MgYAlSi2 (P3m1) was studied in PET-OMat-S (machine-learned potential), where its heat of formation equals -0.37 eV atom⁻¹.
Mg5NiO6 (C2/m, monoclinic) was studied in DFT (PBEsol), where its heat of formation equals -2.41 eV atom⁻¹.
Within hybrid DFT (HSE06), Ca2MnO3 (Immm) is found to have a heat of formation of -2.51 eV atom⁻¹.
Within AM05, CsTlTe (P3m1) (remark: doubtful: it includes the strain energy of another functional's geometry) is found to have a heat of formation of -0.62 eV atom⁻¹.
Within SCAN, KLiCu2Br4 (I222, orthorhombic) is found to have a heat of formation of -1.18 eV atom⁻¹.
CaZn2La (Fm-3m) was studied in BLYP, where its heat of formation equals -0.41 eV atom⁻¹.
C15 TaV2 (Fd-3m, cubic) was studied in SOGGA, where its heat of formation equals -0.11 eV atom⁻¹.
Within hybrid DFT (HSE06), AgScMnCl6 (P312, trigonal) is found to have a heat of formation of -1.71 eV atom⁻¹.
Within AM05, ScIrRhSi2 (I-4m2, tetragonal) is found to have a heat of formation of -1.06 eV atom⁻¹.
Within DFT (r2SCAN), HfSn2SiO8 (Cmm2, orthorhombic) is found to have a heat of formation of -2.56 eV atom⁻¹.
Mo2SSeTe2 (P3m1) was studied in DFT (r2SCAN) (remark: doubtful: it includes the strain energy of another functional's geometry), where its heat of formation equals -0.52 eV atom⁻¹.
Within DFT (r2SCAN), HfPdCoSi2 (I-4m2, tetragonal) is found to have a heat of formation of -0.63 eV atom⁻¹.
Zr6Ag3Al2In (Cmmm) was studied in WC (remark: doubtful: it includes the strain energy of another functional's geometry), where its heat of formation equals -0.27 eV atom⁻¹.
c-Zr3N4 (I-43d) was studied in DFT (PBEsol), where its heat of formation equals -1.68 eV atom⁻¹.
Within hybrid DFT (HSE06), Ti4GaAlN2 (P-6m2, hexagonal) is found to have a heat of formation of -1.29 eV atom⁻¹.
Within PET-OMat-S (machine-learned potential), Mo5Pt (Cmmm, orthorhombic) is found to have a heat of formation of 0.03 eV atom⁻¹.